| crystal | space group | case | functional | remark | result |
|---|---|---|---|---|---|
| Ge$_{2}$InSb$_{3}$Se$_{8}$ | C222, orthorhombic | - | PET-OMat-S (machine-learned potential) | - | formation energy from the elements -0.19 eV/atom |
| Cr$_{5}$VC$_{4}$ | P$\bar{3}$m1, trigonal | - | PET-OMat-S (machine-learned potential) | without LO-TO splitting | highest Γ-point phonon frequency 654 1/cm |
| W$_{3}$CrO$_{12}$ | Pmm2, orthorhombic | - | WC | doubtful: it includes the strain energy of another functional's geometry | formation energy from the elements -1.99 eV/atom |
| Zn2AsBr | R3m | - | optB88-vdW | - | atomic volume 26.2 Å^3/atom |
| FeNi$_{2}$Ge | P4/mmm, tetragonal | +1% (001) biaxial strain | SevenNet-0 (machine-learned potential) | not the ground state | atomic volume 11.8 Å^3/atom |
| ordered Mg$_{0.5}$Zn$_{0.5}$O | Pmn2$_{1}$, orthorhombic | - | LDA | - | bulk modulus B 140 GPa |
| NiAs-type CrTe | - | ↑↓↑↓ spin stacking of (10$\bar{1}$0) planes | PBE | - | volumetric mass density 6.609 g/cm3; nearest-neighbor distance averaged over all atoms 2.820 angstrom |
| ordered Al$_{0.5}$In$_{0.5}$N | Cm, monoclinic | +0.75% (001) biaxial strain | LDA | - | average electron effective mass 0.17 m₀ |